Calculated properties

With HSE06, we obtain for the N_O–As_Si center in alpha-quartz SiO2 (space group P3_221) (most stable configuration of each charge state) (remark: not checked against measurements) a defect relaxation volume in charge state +1 at EF = E_VBM of -6.2 Å^3 and a trace of the relaxation volume tensor for q = +1, EF at the CBM of 10.6 Å^3.